Computed values

triclinic Ca3 Ga3 N5 (P-1), (-111) face by DFT (r2SCAN) → surface energy 1.18 J m-2
312 MAX phase Ti3GeC2, (0001) face by r²SCAN+rVV10 → surface energy 2.71 J m-2